First-principles data

Crystal & Symmetry & Case & Theory & Remark & ΔE$_{sub}$ [eV] \\
\hline
IrCoGe$_{4}$ & P4/mmm & Ir-site Pt, 1 in 4 & HSE06 & - & -0.45 \\
NiAs-type BaO & P6$_{3}$/mmc & Ba-site Lu, 1 in 18 & r²SCAN & doubtful & -0.31 \\
Mg$_{2}$Y & I4$_{1}$/amd & Y-site Zr, 1 in 8 & MACE-MPA-0 (machine-learned potential) & - & 0.46 \\
CuHf$_{2}$Bi$_{3}$ & P$\bar{4}$m2 & Bi-site As (8-fold site), 1 in 12 & MS1 & doubtful: it includes the strain energy of another functional's geometry & -0.81 \\